When the V_O-V_O complex in quartz (SiO2) (P3221, No. 154) (charge -1, spin 1/2, about C2 symmetry, nucleus: O with 2 Si at 1.60 to 1.68 Å, 3.83 Å from the atom with the most spin, mean of 2 alike) is calculated with r2SCAN on HSE06 geometries (remark: in a test radical the isotropic part was over 25% off the all-electron value), the ¹⁷O Fermi contact term is -52.2 MHz and the anisotropic part b of the ¹⁷O hyperfine interaction (A∥ = a_iso + 2b) is -7.38 MHz.